Simulation summary

compound & symmetry & functional & result \\
\hline
triclinic C₂₀H₂₄Br₂N₈O₆S₂ & P-1 & r2SCAN+rVV10 & m_e* at 5° from a 6.4 m0 \\
trigonal Cs₂Al(NO₃)₅ & P3₁21 & r²SCAN & electron effective mass along [001] 4.8 m0 \\
monoclinic KSc₅S₈ & C2/m & r²SCAN & effective mass of electrons along the crystallographic b axis 0.71 m0; m_e* at 4° from a 1.6 m0; electron effective mass along a direction 4° from the reciprocal axis c* 5.0 m0 \\
tetragonal BiF₄ & I4/mmm & r2SCAN+rVV10 & effective mass of conduction electrons within the a–b plane 1.6 m0 \\
Rb3YPu2S6 & C2/m & r2SCAN+rVV10 & effective mass of electrons along the crystallographic b axis 15 m0 \\
monoclinic Na₃Bi₂ScSe₆ & C2/m & r2SCAN+rVV10 & conduction-band effective mass along a 0.33 m0; effective mass of electrons along the crystallographic b axis 0.34 m0; conduction-band effective mass normal to the (001) plane 9.2 m0 \\
triclinic C₂₄H₃₇AuCl₄O₁₀ & P-1 & r2SCAN+rVV10 & m_e* at 5° from a 0.41 m0; effective electron mass at 7° to the b* axis 1.4 m0 \\
C14H26N4 & P-1 & r2SCAN+rVV10 & conduction-band effective mass along a 1.8 m0; effective electron mass at 5° to the b* axis 6.0 m0 \\
Li6CuB4O10 & P-1 & r²SCAN & effective mass of electrons at an angle of 7° to [1−1−1] 18 m0; effective mass of electrons at an angle of 17° to [1−11] 22 m0 \\
monoclinic Sr₃CaNb₂O₉ & P2₁/c & r²SCAN & effective mass of electrons along the crystallographic b axis 0.93 m0; effective mass of electrons at an angle of 15° to [101] 1.3 m0; effective mass of electrons at an angle of 5° to [10−1] 1.8 m0 \\
monoclinic Sr₃Pa₂MgP₆ & C2/m & r2SCAN+rVV10 & effective mass of electrons at an angle of 3° to [101] 0.57 m0; effective mass of electrons along the crystallographic b axis 0.68 m0; effective mass of electrons at an angle of 2° to [10−1] 1.2 m0 \\
monoclinic RaIn₂O₄ & P2₁/m & r²SCAN & conduction-band effective mass along a 0.27 m0; effective mass of electrons along the crystallographic b axis 0.28 m0; conduction-band effective mass normal to the (001) plane 0.33 m0 \\